Calculated properties

the reaction CH2C(O)CHO* + O* → CH2C(O)CO* + OH* on Cu(111) was studied in r²SCAN+rVV10//rev-vdW-DF2 (remark: the same calculation in rev-vdW-DF2 missed its lab check), where its energy barrier measured from the isolated adsorbed reactants equals 1.39 eV.
Within r²SCAN+rVV10//rev-vdW-DF2, conversion of surface-bound cyclo[CCCHCHCHCH] to cyclo[CCCCHCHCH] by O adatoms, with OH* as co-product, on Ir(211) (remark: the same calculation in rev-vdW-DF2 missed its lab check; the barrier may be too low, as DFT didn't follow the whole path) is found to have an energy barrier measured from the isolated adsorbed reactants of 1.92 eV.
Within r²SCAN+rVV10//rev-vdW-DF2, CH3CH2C(O)CCHCHCH* + O* -> CH3CH2C(O)CCHCHC* + OH* on Co (0001) (remark: the same calculation in rev-vdW-DF2 missed its lab check) is found to have an energy barrier measured from the isolated adsorbed reactants of 1.03 eV.
H2O* + F* -> HF* + OH* on Mo (110) was studied in rev-vdW-DF2 (remark: this method missed its lab check), where its energy barrier measured from the isolated adsorbed reactants equals 0.48 eV.
Within optB88-vdW//rev-vdW-DF2, conversion of surface-bound cyclo[C(C)CCHCHCHCH] to cyclo[C(C)CCCHCHCH] by O adatoms, with OH* as co-product, on Ru(10-15) (remark: the same calculation in rev-vdW-DF2 missed its lab check) is found to have an energy barrier measured from the isolated adsorbed reactants of 1.80 eV.
Within rev-vdW-DF2, the reaction Ni(tmeda)* + O* → Ni(CH3N(CH3)CH2CHN(CH3)CH3)* + OH* on Ni(111) (tmeda: tetramethylethylenediamine) (remark: this method missed its lab check; a lower minimum lies just before the saddle) is found to have an energy barrier measured from the isolated adsorbed reactants of 1.70 eV.
hydrogen abstraction from HCOOH* by acac*, yielding HCOO* and Hacac*, on Rh(111) (Hacac: acetylacetone (enol), acac: acetylacetonate) was studied in RPBE//rev-vdW-DF2, where its energy barrier measured from the isolated adsorbed reactants equals 0.27 eV.
Within r²SCAN+rVV10//rev-vdW-DF2, *Al(C2H5)3Br + *TiBr3 → *Al(C2H5)2Br + *Ti(C2H5)Br3 on Al-terminated Al3Ti(110) (remark: the same calculation in rev-vdW-DF2 missed its lab check; may include the slab's own magnetism; the program warned about an electronic state; the barrier may be too low, as DFT didn't follow the whole path; a reactant or product has no intact minimum) is found to have an energy barrier measured from the isolated adsorbed reactants of 0.53 eV.
the reaction Sc(acac)2* + H* → Sc(acac)* + Hacac* on Sc/Si-terminated ScSi(010) (axes c < a < b) (Hacac: acetylacetone (enol), acac: acetylacetonate) was studied in r²SCAN+rVV10//rev-vdW-DF2 (remark: the same calculation in rev-vdW-DF2 missed its lab check; the program warned about an electronic state; the saddle is only one stage's, and another may be higher; DFT didn't follow the whole path), where its energy barrier measured from the isolated adsorbed reactants equals 3.43 eV.
the reaction Ru(Me-amd)* + H* → Ru* + HMe-amd* on Ru/Si-terminated CsCl-type RuSi(110) (HMe-amd: N,N'-dimethylacetamidine, Me-amd: N,N'-dimethylacetamidinate) was studied in RPBE//rev-vdW-DF2 (remark: only an estimate, as no saddle converged), where its energy barrier measured from the isolated adsorbed reactants equals 1.47 eV.
Within rev-vdW-DF2, *Al(C2H5)3F + *TaF4 → *Al(C2H5)2F + *Ta(C2H5)F4 on Al-terminated Al3Ta(110) (remark: this method missed its lab check; the saddle is only one stage's, and another may be higher; DFT didn't follow the whole path) is found to have an energy barrier measured from the isolated adsorbed reactants of 0.66 eV.
*MoF5 + *SiH3 → *MoF4 + *SiH3F on Si-terminated Mo3Si(110) was studied in RPBE//rev-vdW-DF2, where its energy barrier measured from the isolated adsorbed reactants equals 0.54 eV.
the reaction Ti(CH3CH(CH3)O)3N* + H* → Ti(CH3CH(CH3)O)2N* + CH3CH(CH3)OH* on N/Ti-terminated TiN(100) was studied in r²SCAN+rVV10//rev-vdW-DF2 (remark: the same calculation in rev-vdW-DF2 missed its lab check; the saddle is only one stage's, and another may be higher; DFT didn't follow the whole path), where its energy barrier measured from the isolated adsorbed reactants equals 1.52 eV.
Within optB88-vdW//rev-vdW-DF2, the surface step Al(C2H5)3* + ScBr3* → Al(C2H5)3Br* + ScBr2* on the Al/Sc-terminated (111) face of Al3Sc (remark: the same calculation in rev-vdW-DF2 missed its lab check; the saddle is only one stage's, and another may be higher; DFT didn't follow the whole path) is found to have an energy barrier measured from the isolated adsorbed reactants of 1.47 eV.
Within optB88-vdW//rev-vdW-DF2, SiH4(a) + Cl(a) → SiH3(a) + HCl(a) on C54 TiSi2(111) (Si-terminated) (remark: the same calculation in rev-vdW-DF2 missed its lab check; a pose with a barely broken bond is lower) is found to have an energy barrier measured from the isolated adsorbed reactants of 1.04 eV.
Within RPBE//rev-vdW-DF2, the reaction C2H5* + O* → C2H4* + OH* on W(110) is found to have an energy barrier measured from the isolated adsorbed reactants of 1.37 eV.
the reaction H2O* + Cl* → HCl* + OH* on Si-terminated hexagonal MoSi2(10-11) was studied in rev-vdW-DF2 (remark: this method missed its lab check), where its energy barrier measured from the isolated adsorbed reactants equals 0.48 eV.
Within optB88-vdW//rev-vdW-DF2, the elementary step TiF4* + AlI2* → AlFI2* + TiF3* on the Al-terminated (110) surface of γ-TiAl (remark: the same calculation in rev-vdW-DF2 missed its lab check) is found to have an energy barrier measured from the isolated adsorbed reactants of 0.60 eV.